DFT results

CuPt-ordered InP₀.₅As₀.₅, (112̄0) surface, film 6.3 angstroms in thickness by PBE+D3(BJ) (remark: doubtful: it includes the strain energy of another functional's geometry) => surface energy 0.8 J/m2
3R-MoS2 in R3m, sheet, 4 layers by PET-OMat-S+D3(BJ) (machine-learned potential) => cleavage energy 0.5 J/m2
L12 Pd3Sn in Pm-3m, (111) surface, 9.2 Å film by LDA => work function 5.1 eV
CuBi2 in I4/mcm, Pt substituting for Cu, 1 in 8 by PBEsol => lattice constant a 7.101 Å, lattice constant c 5.574 Å, mean distance from the doped site to its 10 nearest neighbours 2.962 Å, change in volume per atom 0.239 %